Calculated properties

## HfTaSi in Pnma, on the lattice of HfMoSi
PBE results
density of states N(E) averaged over approximately E_F ± 0.4 eV: 0.491 states/eV per atom